First-principles data

tetragonal TiTaN2 in I41/amd, Mn_{i} migration, chemically ordered alloy by PBEsol on r2SCAN geometries (remark: not checked against measurements) -> migration energy along [100] 0.59 eV, activation energy for migration in three dimensions 0.63 eV, transition-state solution energy of Mn, highest saddle, vs. elemental bulk Mn 6.47 eV